Computed values

r2SCAN + transition-state theory with a kT/h prefactor predicts that an O vacancy near the interface of SiO2 on the polar faces of 4H-SiC (model 3) (0.7 Å into the amorphous SiO2 from interface 1, the Si face, (0001), of 4H-SiC against SiO2, total charge 0, reaction: among the atoms of Si-Si + H2, a step that breaks H-H and forms Si-H and Si-H) (remark: one path at one site in one model; a more direct path may be much lower; not checked against measurements) has a log10 of the zero-point-corrected forward rate per second (at 125 °C) of -3.3, a log10 of the zero-point-corrected forward rate per second (at 400 °C) of 3.6, a log10 of the zero-point-corrected reverse rate per second (at 125 °C) of -26.4 and a log10 of the zero-point-corrected reverse rate per second (at 400 °C) of -10.1.